Simulation summary

1. TaInF6 (R-3): PBEsol (remark: doubtful) wavenumber of the lowest-lying optical phonon at the Brillouin zone centre (negative if imaginary) 30.54 cm⁻¹
2. AlCu5Ni6 (Immm), +2% uniaxial strain along [010], other dimensions held: EAM (force field) strain energy Es 2.030 meV/atom, applied uniaxial stress (σ > 0 for tension) 2.623 GPa